Simulation summary

r2SCAN gives Sc4P3S [Pm-3m] a net magnetization of 0.00 μB/atom. r2SCAN gives Pd3S2 [R32] a G of 34 GPa and an E of 93 GPa. r2SCAN gives Sc2Se [P-3m1] a calculated energy gap of 0.00 eV. perturbation theory (r²SCAN) predicts that BaCaSn [Pnma] (temperature: 600, bands: hse06, carriers: electrons, doping: 19) has a high-frequency dielectric constant used as input to AMSET of 14.2.